formula; symmetry; functional; remark; theoretical band gap [eV]
monoclinic AuScSnTe₃; P2₁/m; HSE06 hybrid DFT; -; 0.67
monoclinic C₁₅H₁₃N₃; P2₁; HSE06 hybrid DFT; -; 4.52
triclinic C₃₀H₂₄F₆N₈O₈S₂Zn; P1̄; r2SCAN+rVV10; -; 1.68
CsHg2Br4; P1; r2SCAN+rVV10; -; 2.35
C18H26N2O20Yb2; P-1; HSE06 hybrid DFT; -; 4.56
orthorhombic ordered Mg₂.₅Zn₀.₅N₂; Pmmn; HSE06 hybrid DFT; -; 2.05
monoclinic Cl₄FeKNa; P2₁; HSE06 hybrid DFT; -; 3.76
Dy2B4O9; P-1; r2SCAN meta-GGA; 4f levels left out; 6.34
cubic GaScZnZr; F4̄3m; r2SCAN meta-GGA; -; 0.00
monoclinic Na₂O₃Zn₂; P2₁/c; HSE06 hybrid DFT; -; 2.72
monoclinic Mg₂O₆VW; P2₁/c; HSE06 hybrid DFT; -; 1.23
KErO2; R-3m; GW (G0W0 from r2SCAN); 4f levels left out; 6.45